* rhombohedral Ta3C2 in R-3m, non-spin-polarized: r2SCAN meta-GGA theoretical band gap 0.00 eV
* MgHf4N5 in I4/m: r2SCAN meta-GGA elongation of the equilibrium shape 1.02, flatness of the equilibrium shape 1, mean surface energy of the equilibrium shape 1.68 J/m², formation energy of a 5 nm particle -1.652 eV per atom, sphericity of the equilibrium shape 0.81
* defect chalcopyrite zinc thiogallate (100) surface: r2SCAN+rVV10 (remark: about 0.6 eV less on a face of like energy) semilocal electron affinity 4.42 eV, semilocal ionisation energy 7.36 eV
* B2 YRh: r2SCAN meta-GGA formation energy -0.88 eV per atom [experimental value: formation enthalpy -152 kJ/mol (298 K, high temperature calorimetry)]
* 2H-YCuO2 in P63/mmc, (10-10) surface: the study of adsorption in HSE06+D4 (starting from r2SCAN's structures) adsorption energy of OH by HSE06+D4 0.38 eV
* triclinic Rb2AgPS4 in P-1: r2SCAN meta-GGA formation energy -0.90 eV per atom
* anti-Th3P4-type Y4Sb3 (321) surface: r2SCAN meta-GGA surface energy 0.97 J/m²
* Sr6N3Cl2F in P-3m1, gap: HSE06, wavelength: 589, thickness: 500: r2SCAN with independent particles and HSE06's gap spread of the onset of absorption between polarisations 0.03 eV, absorption coefficient at 589 nm 0.00 per μm, limiting solar efficiency of a film 500 nm thick 4.5 %, electronic permittivity by independent particles 4.19, Abbe number 10.8
* orthorhombic V5GeSi2 in Fmmm: r2SCAN meta-GGA theoretical band gap 0.00 eV
* SbAsTeSe2 in R3m, (0001) surface: r2SCAN+rVV10 surface energy 0.19 J/m²
* ScHf3S6 in C2/m: DFT (PBEsol) bulk modulus 77 GPa
* monoclinic In4Sb2S9 in P2_1/m: r2SCAN+rVV10 density 4.64 g/cm³, energy above competing phases 7 meV/atom, cohesive energy 3.55 eV/atom
* tetragonal AgAl3As2Te2 in P-4m2: r2SCAN+rVV10 net magnetic moment 0.00 μB per atom
* orthorhombic DyRhO3 (210) surface: r2SCAN meta-GGA surface energy 2.08 J/m²
* rhombohedral Pb4SnTe5 (10-17) surface in R-3m: PET-MAD, on structures that it relaxed and DFT didn't (remark: on (10−17), S next to Pb and Sn, H to Te) energy of H2S's fragments side by side by a learned potential, which relaxed the structures -0.10 eV
* rhombohedral Li4Ta3NbO12 in R3: r2SCAN meta-GGA formation energy -2.91 eV per atom
* CaPtCu in Imma, (013) surface: DFT (PBEsol) work function 3.46 eV
* triclinic Sr7Mn4FeSb4O24 in P1: HSE06 hybrid DFT (remark: the magnetic order is undecided) net magnetic moment 0.30 μB per atom
* orthorhombic Hg3Se2S in Imm2: r2SCAN+rVV10 bulk modulus 56 GPa
* orthorhombic Ca3PdSb2 in Pnma: HSE06 hybrid DFT theoretical band gap 0.61 eV
* tetragonal BaPr2CuO5 (001) surface in P4/mbm: r2SCAN+rVV10 surface energy 1.53 J/m²
* tetragonal BaSn2Bi in P4/mmm: r2SCAN+rVV10 bulk modulus 43 GPa
* monoclinic Al4SnO7 (100) surface in C2/c: band alignment in G0W0 (on r2SCAN's bands) ionisation energy by G0W0 at the most stable face 7.72 eV, electron affinity by G0W0 at the most stable face 2.48 eV
* chalcopyrite cadmium silicon phosphide (110) surface: r2SCAN+rVV10 ionization potential 5.75 eV